First-principles data

HSE06 predicts that Rb7Fe2O8 (#14) has a calculated bandgap of 1.3 eV.